DFT results

CsNO3 (Pmmn) was studied in r2SCAN+rVV10, where its pressure dependence of the mean index of refraction d⟨n⟩/dP equals 22.17 10⁻³ per GPa, its highest photoelastic stress coefficient equals 11.6 per TPa, its maximum M2 (longitudinal acoustic mode) equals 17.42 10⁻¹⁵ s³/kg and its max. Brillouin FOM (n⁷p²/ρv) equals 223.6 10⁻⁹ m² s/kg.
Within r2SCAN+rVV10, WTaKO6 (Ima2, no. 46) is found to have a pressure dependence of the mean index of refraction d⟨n⟩/dP of 7.67 10⁻³ per GPa, a highest photoelastic stress coefficient of 10.48 per TPa, a maximum M2 (longitudinal acoustic mode) of 18.6 10⁻¹⁵ s³/kg and a max. Brillouin FOM (n⁷p²/ρv) of 360.9 10⁻⁹ m² s/kg.
Cd2PCl (I-42d, no. 122) was studied in r2SCAN+rVV10, where its pressure dependence of the mean index of refraction d⟨n⟩/dP equals 9.42 10⁻³ per GPa, its maximum M2 (longitudinal acoustic mode) equals 10.92 10⁻¹⁵ s³/kg and its max. Brillouin FOM (n⁷p²/ρv) equals 254 10⁻⁹ m² s/kg.
PbFCl-type CaBrF was studied in r2SCAN+rVV10, where its pressure dependence of the mean index of refraction d⟨n⟩/dP equals 26.30 10⁻³ per GPa, its highest photoelastic stress coefficient equals 13.6 per TPa, its maximum M2 (longitudinal acoustic mode) equals 42.77 10⁻¹⁵ s³/kg and its max. Brillouin FOM (n⁷p²/ρv) equals 242.7 10⁻⁹ m² s/kg.
Within r2SCAN+rVV10, Sr2GeSe4 (P21, no. 4) is found to have a pressure dependence of the mean index of refraction d⟨n⟩/dP of 30.44 10⁻³ per GPa, a highest photoelastic stress coefficient of 28.37 per TPa, a maximum M2 (longitudinal acoustic mode) of 70.7 10⁻¹⁵ s³/kg and a max. Brillouin FOM (n⁷p²/ρv) of 743 10⁻⁹ m² s/kg.
Within r2SCAN, InS (Pnma, no. 62) is found to have a pressure dependence of the mean index of refraction d⟨n⟩/dP of 51.92 10⁻³ per GPa, a highest photoelastic stress coefficient of 27.75 per TPa, a maximum M2 (longitudinal acoustic mode) of 142.65 10⁻¹⁵ s³/kg and a max. Brillouin FOM (n⁷p²/ρv) of 2229.5 10⁻⁹ m² s/kg.
Tl3PO4 (P-3, no. 147) was studied in r2SCAN+rVV10, where its pressure dependence of the mean index of refraction d⟨n⟩/dP equals 77.68 10⁻³ per GPa, its highest photoelastic stress coefficient equals 26.16 per TPa, its maximum M2 (longitudinal acoustic mode) equals 228.8 10⁻¹⁵ s³/kg and its max. Brillouin FOM (n⁷p²/ρv) equals 1737.9 10⁻⁹ m² s/kg.
Within r2SCAN+rVV10, RbHS (P21/m, no. 11) is found to have a pressure dependence of the mean index of refraction d⟨n⟩/dP of 31.20 10⁻³ per GPa, a maximum M2 (longitudinal acoustic mode) of 24.81 10⁻¹⁵ s³/kg and a max. Brillouin FOM (n⁷p²/ρv) of 251.3 10⁻⁹ m² s/kg.
InNaO2 (R-3m, no. 166) was studied in r2SCAN, where its pressure dependence of the mean index of refraction d⟨n⟩/dP equals -1.79 10⁻³ per GPa, its highest photoelastic stress coefficient equals 3.59 per TPa, its maximum M2 (longitudinal acoustic mode) equals 1.65 10⁻¹⁵ s³/kg and its max. Brillouin FOM (n⁷p²/ρv) equals 30.2 10⁻⁹ m² s/kg.
Within r2SCAN+rVV10, Sn2PbCl6 (Pnma, no. 62) is found to have a pressure dependence of the mean index of refraction d⟨n⟩/dP of 56.73 10⁻³ per GPa, a highest photoelastic stress coefficient of 38.59 per TPa, a maximum M2 (longitudinal acoustic mode) of 215.82 10⁻¹⁵ s³/kg and a max. Brillouin FOM (n⁷p²/ρv) of 1652 10⁻⁹ m² s/kg.
Within r2SCAN+rVV10, BaCN2 (Pnnm) is found to have a pressure dependence of the mean index of refraction d⟨n⟩/dP of 9.46 10⁻³ per GPa, a highest photoelastic stress coefficient of 81.8 per TPa, a maximum M2 (longitudinal acoustic mode) of 16.38 10⁻¹⁵ s³/kg and a max. Brillouin FOM (n⁷p²/ρv) of 525.3 10⁻⁹ m² s/kg.
SnLi2SiS4 (Cm, no. 8) was studied in r2SCAN+rVV10, where its pressure dependence of the mean index of refraction d⟨n⟩/dP equals 54.91 10⁻³ per GPa, its highest photoelastic stress coefficient equals 76.16 per TPa, its maximum M2 (longitudinal acoustic mode) equals 225.7 10⁻¹⁵ s³/kg and its max. Brillouin FOM (n⁷p²/ρv) equals 3898.5 10⁻⁹ m² s/kg.
BaSbO2Cl (Cmcm, no. 63) was studied in r2SCAN+rVV10, where its pressure dependence of the mean index of refraction d⟨n⟩/dP equals 13.29 10⁻³ per GPa, its highest photoelastic stress coefficient equals 11.82 per TPa, its maximum M2 (longitudinal acoustic mode) equals 12.2 10⁻¹⁵ s³/kg and its max. Brillouin FOM (n⁷p²/ρv) equals 251 10⁻⁹ m² s/kg.
Within r2SCAN+rVV10, Cs3Cu3P2 (R-3m) is found to have a pressure dependence of the mean index of refraction d⟨n⟩/dP of 42.23 10⁻³ per GPa, a highest photoelastic stress coefficient of 59.2 per TPa, a maximum M2 (longitudinal acoustic mode) of 94.41 10⁻¹⁵ s³/kg and a max. Brillouin FOM (n⁷p²/ρv) of 1187.1 10⁻⁹ m² s/kg.
Within r2SCAN+rVV10, AlRbSiTe4 (P4/nbm, no. 125) is found to have a pressure dependence of the mean index of refraction d⟨n⟩/dP of 115.18 10⁻³ per GPa, a highest photoelastic stress coefficient of 117.73 per TPa, a maximum M2 (longitudinal acoustic mode) of 428.51 10⁻¹⁵ s³/kg and a max. Brillouin FOM (n⁷p²/ρv) of 3529 10⁻⁹ m² s/kg.
PdK2P2 (Cmcm, no. 63) was studied in r2SCAN+rVV10, where its pressure dependence of the mean index of refraction d⟨n⟩/dP equals 37.32 10⁻³ per GPa, its highest photoelastic stress coefficient equals 65.1 per TPa, its maximum M2 (longitudinal acoustic mode) equals 113.58 10⁻¹⁵ s³/kg and its max. Brillouin FOM (n⁷p²/ρv) equals 2896.1 10⁻⁹ m² s/kg.
Within r2SCAN+rVV10, Y4Nb3O16As (C2, no. 5) is found to have a pressure dependence of the mean index of refraction d⟨n⟩/dP of 2.68 10⁻³ per GPa, a highest photoelastic stress coefficient of 32.8 per TPa, a maximum M2 (longitudinal acoustic mode) of 1.32 10⁻¹⁵ s³/kg and a max. Brillouin FOM (n⁷p²/ρv) of 85.1 10⁻⁹ m² s/kg.
Within r2SCAN+rVV10, CsBrCl2 (R-3m, no. 166) is found to have a pressure dependence of the mean index of refraction d⟨n⟩/dP of 47.98 10⁻³ per GPa, a highest photoelastic stress coefficient of 48.2 per TPa, a maximum M2 (longitudinal acoustic mode) of 97.62 10⁻¹⁵ s³/kg and a max. Brillouin FOM (n⁷p²/ρv) of 1101.4 10⁻⁹ m² s/kg.
LiBiF6 (R-3) was studied in r2SCAN, where its pressure dependence of the mean index of refraction d⟨n⟩/dP equals 25.10 10⁻³ per GPa, its highest photoelastic stress coefficient equals 4.71 per TPa and its maximum M2 (longitudinal acoustic mode) equals 11.3 10⁻¹⁵ s³/kg.
Within r2SCAN+rVV10, RbCsS (P4/nmm, no. 129) is found to have a pressure dependence of the mean index of refraction d⟨n⟩/dP of 22.32 10⁻³ per GPa, a highest photoelastic stress coefficient of 11.72 per TPa, a maximum M2 (longitudinal acoustic mode) of 13 10⁻¹⁵ s³/kg and a max. Brillouin FOM (n⁷p²/ρv) of 153.5 10⁻⁹ m² s/kg.
KCl3 (Pnma, no. 62) was studied in r2SCAN+rVV10, where its pressure dependence of the mean index of refraction d⟨n⟩/dP equals 42.65 10⁻³ per GPa, its highest photoelastic stress coefficient equals 67 per TPa, its maximum M2 (longitudinal acoustic mode) equals 69.68 10⁻¹⁵ s³/kg and its max. Brillouin FOM (n⁷p²/ρv) equals 1566.2 10⁻⁹ m² s/kg.
CaAl2Te4 (I-4) was studied in r2SCAN+rVV10, where its pressure dependence of the mean index of refraction d⟨n⟩/dP equals 82.91 10⁻³ per GPa, its maximum M2 (longitudinal acoustic mode) equals 339.7 10⁻¹⁵ s³/kg and its max. Brillouin FOM (n⁷p²/ρv) equals 3793.6 10⁻⁹ m² s/kg.
Within r2SCAN+rVV10, ZnN2O6 (Pa-3, no. 205) is found to have a pressure dependence of the mean index of refraction d⟨n⟩/dP of 7.40 10⁻³ per GPa, a highest photoelastic stress coefficient of 53.2 per TPa, a maximum M2 (longitudinal acoustic mode) of 5.69 10⁻¹⁵ s³/kg and a max. Brillouin FOM (n⁷p²/ρv) of 180.9 10⁻⁹ m² s/kg.
SrZnVO4(OH) (P212121) was studied in r2SCAN+rVV10, where its pressure dependence of the mean index of refraction d⟨n⟩/dP equals 6.82 10⁻³ per GPa, its highest photoelastic stress coefficient equals 4.33 per TPa, its maximum M2 (longitudinal acoustic mode) equals 3.10 10⁻¹⁵ s³/kg and its max. Brillouin FOM (n⁷p²/ρv) equals 174.6 10⁻⁹ m² s/kg.
Within r2SCAN+rVV10, α-V2O5 is found to have a pressure dependence of the mean index of refraction d⟨n⟩/dP of 36.09 10⁻³ per GPa, a highest photoelastic stress coefficient of 24.97 per TPa, a maximum M2 (longitudinal acoustic mode) of 105 10⁻¹⁵ s³/kg and a max. Brillouin FOM (n⁷p²/ρv) of 1597 10⁻⁹ m² s/kg.
Within r2SCAN+rVV10, ZnK2I4 (P21, no. 4) is found to have a pressure dependence of the mean index of refraction d⟨n⟩/dP of 58.80 10⁻³ per GPa, a highest photoelastic stress coefficient of 17.38 per TPa, a maximum M2 (longitudinal acoustic mode) of 74.3 10⁻¹⁵ s³/kg and a max. Brillouin FOM (n⁷p²/ρv) of 454.3 10⁻⁹ m² s/kg.
Within r2SCAN+rVV10, HgTl4Br6 (P4/mnc, no. 128) is found to have a pressure dependence of the mean index of refraction d⟨n⟩/dP of 64.52 10⁻³ per GPa, a highest photoelastic stress coefficient of 54 per TPa, a maximum M2 (longitudinal acoustic mode) of 222.46 10⁻¹⁵ s³/kg and a max. Brillouin FOM (n⁷p²/ρv) of 1166.3 10⁻⁹ m² s/kg.
Na3AuO (Pm-3m) was studied in r2SCAN+rVV10, where its pressure dependence of the mean index of refraction d⟨n⟩/dP equals 12.98 10⁻³ per GPa, its highest photoelastic stress coefficient equals 22.1 per TPa, its maximum M2 (longitudinal acoustic mode) equals 19.72 10⁻¹⁵ s³/kg and its max. Brillouin FOM (n⁷p²/ρv) equals 150.6 10⁻⁹ m² s/kg.
Sn2CsCl5 (Ima2, no. 46) was studied in r2SCAN+rVV10, where its pressure dependence of the mean index of refraction d⟨n⟩/dP equals 98.45 10⁻³ per GPa, its highest photoelastic stress coefficient equals 63.3 per TPa, its maximum M2 (longitudinal acoustic mode) equals 329.6 10⁻¹⁵ s³/kg and its max. Brillouin FOM (n⁷p²/ρv) equals 1685 10⁻⁹ m² s/kg.
Within r2SCAN+rVV10, NbV2O6(PO4) (P4/n) is found to have a pressure dependence of the mean index of refraction d⟨n⟩/dP of 21.78 10⁻³ per GPa, a highest photoelastic stress coefficient of 10.42 per TPa, a maximum M2 (longitudinal acoustic mode) of 39.3 10⁻¹⁵ s³/kg and a max. Brillouin FOM (n⁷p²/ρv) of 1102.5 10⁻⁹ m² s/kg.
Within r2SCAN, Ba2NH (R-3m, no. 166) is found to have a pressure dependence of the mean index of refraction d⟨n⟩/dP of 34.64 10⁻³ per GPa, a highest photoelastic stress coefficient of 67.53 per TPa, a maximum M2 (longitudinal acoustic mode) of 69.6 10⁻¹⁵ s³/kg and a max. Brillouin FOM (n⁷p²/ρv) of 2789.7 10⁻⁹ m² s/kg.
NbCuLi2Se4 (P-42m, no. 111) was studied in r2SCAN, where its pressure dependence of the mean index of refraction d⟨n⟩/dP equals 68.99 10⁻³ per GPa, its highest photoelastic stress coefficient equals 24.6 per TPa and its maximum M2 (longitudinal acoustic mode) equals 100.21 10⁻¹⁵ s³/kg.